Calculated properties

compound & case & method & remark & shortest C–C bond length at the defect [Å] \\
\hline
4H-silicon carbide & vacancy-C pair ($\mathrm{V_{Si}}$–$\mathrm{C_{Si}}$), polytype 4H, total charge Q = -1, local symmetry Cs & PBEsol at r²SCAN's lattice & the ground state's spin is unsure & 1.565 \\